Calculated properties

Q: What does HSE06 give for Ag_i in alpha-quartz silica in P3221, No. 154 (charge 0, spin 1/2, about C2 symmetry, nucleus: O with 2 Si at 1.60 to 1.63 Å, 3.68 Å from the atom with the most spin, mean of 2 alike) (remark: this charge is never the stable one)?
A: The net p-electron spin within the atom's projector augmented-wave sphere is 0.005 electrons.